[ωB97M-V//ωB97X-D3(BJ)] reactant complex of the gas-phase oxidative addition Ir(Me-amd)(CO)₂ + CH₃OH → IrH(Me-amd)(CH₃O)(CO)₂, singlet; Me-amd: N,N'-dimethylacetamidinate (remark: not checked against measurements): H − H(separated reactants) at 298 K = -26.8 kJ mol⁻¹
[LAK on r2SCAN geometries] In-Ga-O in the amorphous phase (In:Ga at. ratio 1:2), O atom (bonded to 1 In and 2 Ga; 2.64 Å from the defect) at an O vacancy holding two H (charge +2; as one H on metal and a hydroxyl; the missing O was bonded to 2 In and 1 Ga; nearest metals Ga at 1.9 Å, In at 2.7 Å, Ga at 3.0 Å, Ga at 3.2 Å and In at 3.4 Å) (remark: such values missed their lab check; a learned potential made the glass): ¹⁷O quadrupolar coupling constant C_Q = 5.15 MHz